Simulation summary

According to the study of adsorption in HSE06 (starting from r²SCAN's structures), the (010) AgGeSiP3 surface (Cm, monoclinic) (remark: at this coverage) has an energy of hydrogen adsorption with the Heyd–Scuseria–Ernzerhof (HSE06) functional of -0.26 eV.
According to r2SCAN meta-GGA, GdY2Ni9 (R-3m, rhombohedral) has a formation energy of -0.34 eV/atom.
According to r²SCAN+rVV10, K2Se2O7 (C2/c, monoclinic) has a G of 15 GPa and a modulus of elasticity in tension of 39 GPa.
At the r2SCAN meta-GGA level, NiPdPtGe (Fmmm) shows a magnetic moment of 0.00 μB/atom.
At the HSE06 hybrid DFT level, (SeF6)11(TeF6) (P-3, trigonal) shows a theoretical electronic band gap of 6.49 eV.
According to r2SCAN meta-GGA, the (101) surface of DyNiGe (Pnma) (remark: on (101), C next to Dy, H to Dy and Ni) has a r2SCAN CH4* dissociation barrier of 0.81 eV, a r2SCAN CH4(g) dissociative chemisorption barrier of 0.563 eV, a DFT-r2SCAN energy of side-by-side CH4 dissociation products of 0.18 eV and a r2SCAN TS energy for CH4 dissociation relative to the gas-phase molecule and clean surface of 0.56 eV.
At the DFT (PBEsol) level, Ca2Cu2Zn15 (R-3m, rhombohedral) shows an area-weighted mean surface energy from the Wulff construction of 1.097 J/m2, a Wulff area ratio A_{hkl}/A_total for the dominant form of 24 %, an ECS flatness of 1, a crystal elongation from the Wulff construction of 1.03, a sphericity of the Wulff shape of 0.97 and a formation energy of a 5 nm nanoparticle of -0.045 eV/atom.
According to r2SCAN meta-GGA, α-B (R-3m) has a magnetic moment of 0.00 μB/atom.